First-principles data

DFT-r2SCAN run on Al2Ga2PAs2Sb in P1, triclinic finished: orientationally averaged effective hole mass (harmonic average) = 0.210 mₑ, max. Γ phonon freq. (computed cell) = 400.3 cm-1, E_mix (ref. Ga4PAs2Sb and Al4PAs2Sb, both I-4) = 3.706 meV atom⁻¹